Computed values

With RPBE//rev-vdW-DF2, we obtain for the elementary step CH₂C(CH₂)CHO* + * → CH₂C(CH₂)CO* + H* on Ru(10-11) an activation energy from the adsorbed reactant of 0.44 eV.

With r2SCAN-D4//PBE0-D3(BJ), we obtain for the gas-phase reaction ZrCl4 + H2S → ZrCl3(SH) + HCl (remark: not checked against measurements; the saddle lies below the separated products; the barrier from the reactants' complex may be much higher) a one-step barrier height in enthalpy at 298 K with respect to the free reactants of 49.1 kJ mol⁻¹.

Calculations on the reaction H2O(g) → O(surface) + H2(g) on O adsorbed on clean Cu(110), coverage 1.4 nm⁻² (0.72 nm² cell) with RPBE//r2SCAN+rVV10 (remark: r2SCAN+rVV10 missed its lab check) yield a mean reaction energy between zero coverage and this coverage of 1.21 eV.

Calculations on the asymmetric 48.2° grain boundary (5 -7 1)/(-1 -1 1) (Σ15) in bcc Mo with LAK + Landauer transport (remark: the same calculation in r2SCAN missed its lab check) yield a specific resistance (resistance × area) of 1.01 fΩ m², an average electron reflection coefficient, incident from the (5 -7 1) grain of 53.3 %, an average electron reflection coefficient, incident from the (-1 -1 1) grain of 54.2 % and a Landauer–Büttiker conductance per unit area of 0.5326 ×10¹⁵ S/m².

Calculations on the reaction Ru(tmm)(CO)3 → Ru(tmm)(CO)2* + CO (Ru(tmm)(CO)3 = tricarbonyl(trimethylenemethane)ruthenium) on 4H-SiC(0001) with each outermost Si atom capped by a single OH (0.98 nm² cell, gas at 10 Pa) with transition-state theory on ωB97M-V//r2SCAN+rVV10 (remark: r2SCAN+rVV10 missed its lab check on sticking probabilities; a higher saddle may lie on the way; on the hexagonally stacked one of this polytype's two terraces) yield an Arrhenius activation energy Ea with the adsorbed state as initial state, T = 250 °C of 1.62 eV, a decadic logarithm of the rate coefficient in s⁻¹ for reaction out of the adsorbed state at 250 °C of -2.3 and a decadic logarithm of the reaction probability per incident molecule at 250 °C of -15.3.

Calculations on a surface Ru atom (bonded to 6 Al and 4 Ru, and to 2 C of the adsorbate; 0.1 Å above the adsorbate-free surface's top heavy atom; one of 2 alike) beside intact adsorbed HfCp(NMe2)3 on bare RuAl(110) (coverage 1.00 per nm²) with r2SCAN on r2SCAN+rVV10 geometries (remark: partly dissociated, with a bond stretched by over 18%; at best metastable, as a reacted form is lower) yield an atoms-in-molecules (AIM) charge on Ru in the ground state of -1.52 e and a net Bader charge of the core-ionized ruthenium atom, core-hole charge included of -1.43 e.

Calculations on an O atom (neighbours Ga at 1.88 Å (which has 4 O), In at 2.14 Å (5 O), In at 2.40 Å (6 O)) in amorphous indium gallium zinc oxide with an atomic ratio of In:Ga:Zn = 10:1:1 (defect-free, quenched sample 4, 1 eV broadening, energy scale calibrated to ZnO's measured peak) with LAK with a full core hole on r2SCAN geometries (remark: not checked against measurements; a learned potential made the glass) yield an absorption cross-section at the only O K-edge peak of 1.19 Mb.

Calculations on an isolated pair of neutral Li and In atoms (lowest electronic state found, classical scattering by the repulsive part of the potential, by centre-of-mass energy) with scalar-relativistic CCSD(T) (remark: not checked against measurements) yield a transport cross section at 100 eV of 2.17 Å², a transport cross section at 300 eV of 1.12 Å², a transport cross section at 1000 eV of 0.472 Å² and a transport cross section at 3000 eV of 0.189 Å².

With rev-vdW-DF2, we obtain for subsurface interstitial C under the Si-terminated Mo3Si(110) surface (1.5 C atoms/nm², most stable site 2.15 to 4.3 Å deep) a maximum relaxation distance of any host atom of 0.71 Å and an energy cost of distorting the host lattice of 1.95 eV.

With PBEsol ΔSCF on r2SCAN+rVV10 geometries, we obtain for a Cl atom (in Cl3Ge; bonded to Ge, and to Al of the surface) of reacted GeCl4 (split into Cl3Ge (on Al and O) and Cl (on Al)) on bare α-Al₂O₃ (0001) substrate (coverage 0.73 per nm²) (remark: not checked against measurements; other products may be lower) a Cl 2p3/2 XPS chemical shift referenced to the Cl atom bonded to Ge in the free GeCl₄ molecule of -0.81 eV.

Calculations on antipolar Pbca ZrO₂ co-doped with 3.12% Y and 3.12% Ga on the cation sublattice and charge-compensated by 1.56% vacancies on the O sublattice (stress-free, one quasi-random Zr30YGaO63 cell) with DFT-LDA (remark: not checked against measurements) yield an energy relative to the polar o-phase (Pca2_1) of -10.6 meV per formula unit.

Calculations on the reaction TaCp(CO)4* → Ta(cyclo[CCHCHCHCH])(CO)4* + H* on Al-terminated Al3Ta(110) with harmonic transition-state theory on RPBE//rev-vdW-DF2 yield a common logarithm of the rate constant of the back reaction in s⁻¹ per site, at 300 °C and unit coverages of 4.0 and a common logarithm of the reaction probability per molecule striking the surface from the gas at 300 °C of -22.2.

Calculations on an O atom (neighbours Ga at 1.93 Å (which has 3 O), Ga at 1.96 Å (4 O), Zn at 1.99 Å (4 O), In at 2.26 Å (5 O); 2.81 Å from the defect) at an O vacancy holding one H (charge +1; as H on metal; the missing O was bonded to 1 In, 1 Ga and 2 Zn; nearest metals Ga at 1.7 Å, Zn at 2.1 Å, In at 2.5 Å, Zn at 2.8 Å and Zn at 3.5 Å) in amorphous indium gallium zinc oxide with an atomic ratio of In:Ga:Zn = 4:2:3 with HSE06 ΔSCF on r2SCAN geometries (remark: not checked against measurements; a learned potential made the glass; without the cell's charged background, about 0.2 eV higher per unit of positive charge) yield a ΔBE(O 1s) relative to the O mean in the defect-free film of 0.75 eV.

Calculations on the N primary knock-on atom (PKA) in Si₃N₄ (β-Si3N4 structure, off the threefold axes, bonded to 3 Si, 182-atom cell at 0 K, kicked along [-0.28 -0.4 0.68 1], 27° from pointing at a bonded neighbour, on a line that passes 0.5 Å from the N atom 2.8 Å ahead, one trajectory after a recoil of 27.1 eV) with r²SCAN (remark: not checked against measurements) yield a trajectory's peak potential energy above that of the defect-free crystal of 20.25 eV.

Calculations on the gas-phase dissociative ionization e⁻ + pyrrole → C4H4N (SMILES C1=C[N]C=C1) + H⁺ + 2 e⁻ with PBE0-D3(BJ)//ωB97X-D3(BJ) yield a thermodynamic energy threshold E_thr at 0 K of 17.62 eV.

With r2SCAN with half a core hole, we obtain for an O atom (neighbours Ga at 1.86 Å (which has 4 O), Ga at 1.92 Å (5 O), In at 2.14 Å (6 O)) in a-InGaO (In:Ga = 3:1) (defect-free, quenched sample 2, 1 eV broadening, energy scale calibrated to ZnO's measured peak) (remark: such values missed their lab check; a learned potential made the glass) an O K-edge onset energy (σ = 0.25 Mb) of 531.86 eV, a centre of gravity of the oxygen K-edge X-ray absorption spectrum over 528–548 eV of 539.50 eV, a position of the 1st of 5 absorption peaks at the O K edge of 533.8 eV, a hν at the 2nd of 5 O K-edge absorption maxima of 539.0 eV, an O K-edge absorption peak energy (3rd of 5 peaks) of 541.6 eV and a X-ray absorption peak energy Ep (O K edge, 4th of 5 peaks) of 544.1 eV.